Calculated properties

We ran DD-r2SCAN on the molybdenum interstitial (Mo_i) in monoclinic HfO2 (net spin 2 μB at charge +2 and 1 μB at charge +1, in a metastable form at charge +1) and found that its mass-weighted structural difference ΔQ = (Σ mi ΔR_i²)^½ between charge states +2 and +1 is 2.28 amu^½ Å and its maximum atomic displacement between charge states +2 and +1 is 0.10 Å.